First-principles data

a rearranged form of hydroxylated tetragonal SrTiO3(001), SrO-ended, with OH that bridge two Sr and lattice OH, after replacing 5.0 OH per nm² by Br, 1.21 nm² cell by r2SCAN+rVV10 (remark: a rebuilt layer, which a real surface needn't reach) → highest occupied level of the slab's upper half (relative to vacuum) -7.03 eV, lowest unoccupied level of the slab's upper half (relative to vacuum) -4.48 eV
hydroxylated monoclinic ZrO2(001), with 7.5 bridging OH per nm², after replacing 3.7 OH per nm² by Br, 1.07 nm² cell by HSE06//r2SCAN+rVV10 → highest occupied level of the slab's upper half (relative to vacuum) -7.75 eV, lowest unoccupied level of the slab's upper half (relative to vacuum) -3.27 eV
β-phase Si₃N₄(0001) with 6.0 OH and 6.0 NH per nm² and 5.3 HCl per nm² adsorbed on it, 1.50 nm² cell by r2SCAN+rVV10 (remark: a rebuilt layer, which a real surface needn't reach; the starting surface has a lower form) → highest occupied level of the slab's upper half (relative to vacuum) -7.13 eV, lowest unoccupied level of the slab's upper half (relative to vacuum) -1.78 eV
α-quartz SiO2(10-10) with 7.6 vicinal silanols per nm², after adsorbing 4.6 HCl per nm², 1.31 nm² cell by r2SCAN+rVV10 → highest occupied level of the slab's upper half (relative to vacuum) -8.48 eV, lowest unoccupied level of the slab's upper half (relative to vacuum) -1.76 eV
Ge(110) with a full H monolayer, one per outermost Ge, plus 17.7 adsorbed O per nm², 1.36 nm² cell by HSE06//r2SCAN+rVV10 (remark: a rebuilt layer, which a real surface needn't reach; r2SCAN+rVV10 missed its lab check on level shifts) → highest occupied level of the slab's upper half (relative to vacuum) -7.43 eV, lowest unoccupied level of the slab's upper half (relative to vacuum) -5.04 eV
initially bare anatase TiO2(001), after replacing 7.0 O per nm² by 2 Br each, 1.28 nm² cell by r2SCAN+rVV10 (remark: a rebuilt layer, which a real surface needn't reach; the starting surface has a lower form) → highest occupied level of the slab's upper half (relative to vacuum) -6.87 eV, lowest unoccupied level of the slab's upper half (relative to vacuum) -5.39 eV